DyPaPo4 (space group Imm2, orthorhombic); r2SCAN+rVV10; Po 6p PDOS per atom integrated over occupied states: 4.2; centroid of the occupied Po 6p PDOS (E_F = 0): -2.95 eV
HfGa2Al6 (space group C2/m); r2SCAN; DOS at the Fermi level (SOC included): 0.35 per eV per atom